Within HSE06, monoclinic CdCO₃·H₂O (C2/c, No. 15) is found to have a calculated bandgap energy of 4.7 eV. Within r2SCAN, the (010) facet of orthorhombic CuMnVO₄ (copper manganese vanadium oxide) (Cmcm, No. 63) (on: cation) is found to have an energy change upon CO adsorption on a metal or metalloid ion of -0.77 eV, an energy change upon H₂O adsorption on a metal or metalloid ion of -0.87 eV and a ΔΔE_ads(CO − H₂O) at a metal/metalloid ion site of 0.11 eV. orthorhombic FeCo₂Si₃ (iron cobalt silicide) (P2₁2₁2₁, No. 19) was studied in r2SCAN, where its cell volume per atom equals 11 Å³/atom. Within r2SCAN, orthorhombic Tb₃Cu₃AlSi₂ (terbium copper aluminum silicide) (Cmc2₁, No. 36) (remark: 4f moments left out) is found to have a magnetic moment per atom of 0.0 Bohr magnetons per atom.